First-principles data

crystal  case  functional  remark  core-level Ga 2p binding-energy shift (relative to its element's mean in the defect-free film) [eV]
amorphous InGaZnO4  Ga atom (with a share of the trapped electrons; neighbours O at 1.86, 1.87 and 1.99 Å; nearest metal Zn at 2.34 Å; 3.66 Å from the defect) at interstitial H (charge -1; as a hydroxyl; nearest metals Zn at 2.4 Å, Zn at 2.5 Å, Zn at 2.6 Å, In at 2.6 Å and Ga at 2.8 Å)  HSE06 ΔSCF on r2SCAN geometries  not checked against measurements; a learned potential made the glass; it may ionize in a larger cell; metals trap two of the electrons, and in HSE06 such forms are almost never as stable as charge +1; without the cell's charged background, about 0.2 eV higher per unit of positive charge  -0.80